rVV10 predicts that monoclinic Rh1 Sb1 Se4 (space group C2/m, no. 12) has an arithmetic mean of the Voigt and Reuss shear moduli of 21.12 GPa, a Young's modulus (Voigt–Reuss–Hill average) of 54.32 GPa and a Poisson's ratio (Hill) of 0.286.